Computed values

Compound	Case	Functional	Remark	Piezoelectric strain coefficient d33,f of a clamped thin film, normal to the film plane [pm/V]
polar orthorhombic (Pca21) HfO2	(011) film at -1% biaxial strain, single domain, axis 1 the long one and 3 along the polarization as counted from fluorite	DFT-r2SCAN	not checked against measurements	-0.85
wurtzite Al0.67Sc0.33N with B on 16.7% of the cation sites	(0001) film at -3% biaxial strain, one quasi-random Al24Sc16B8N48 cell, single domain	DFT (LDA)	the same calculation in r2SCAN+rVV10 missed its lab check	6.71